DFT results

Task: estimate the r2SCAN+D3(BJ)-ATM result for Nb2Ta2HfN5 (space group Amm2) (remark: doubtful: it includes the strain energy of another functional's geometry).
Answer: total energy minus that of the I4mm configuration in which 40% of pairs are unlike 13.49 meV per atom